Calculated properties

Compound	Symmetry	System	Functional	Work function [eV]	measured
Ta	Pm-3n	(111) surface	r2SCAN+rVV10	3.9	Ta (Im-3m): work function 4 eV (single crystal, (111) face, linear temperature fit extrapolated to 0 K, thermionic emission)
(110)-oriented Ta$_2$VOs surface	Fm$\bar{3}$m, No. 225	-	DFT (r2SCAN)	4.7	-
Ba3InO	Pm-3m	(100) surface	DFT (r2SCAN)	2.0	-
HfCuGeAs	P4/nmm	(112) surface	DFT (r2SCAN)	4.4	-
(40$\bar{1}$)-oriented Ba$_3$Au$_4$Sb$_4$ surface	C2/m, No. 12	-	r2SCAN+rVV10	3.1	-
TiBi2	I4/mcm	(312) surface	DFT (r2SCAN)	4.2	-
(001)-oriented CaNi$_2$As$_2$ surface	I4/mmm, No. 139	non-spin-polarized	r2SCAN+rVV10	2.6	-
(310)-oriented Nb$_3$Mo surface	Pm$\bar{3}$n, No. 223	-	DFT (r2SCAN)	4.0	-